We ran GGA-PBEsol on a neutral In-on-Ag antisite (In_Ag) in La3RhAg2In3 in P31m (27-atom cell) and found that its electronic density of states near the Fermi level (within about 0.4 eV) is 0.832 states/eV per atom. When P on the S site (P_S) (next to 2 Ac, 3 Na and 1 Y) in Na2AcYS4 in P2/m (1 in 16) is calculated with r2SCAN+D3(BJ)-ATM, the total magnetic moment per cell is 1 μ_B. We ran HISS on the (11-20) facet of BiSF in P63mc (6.0 Å film) and found that its EA is 3.1 eV. We ran GGA-PBEsol on the (001) facet of Sc4TiSb5 in I4/mmm (14.4 Å film) and found that its electronic density of states near the Fermi level (within about 0.2 eV) is 0.367 states/eV per atom.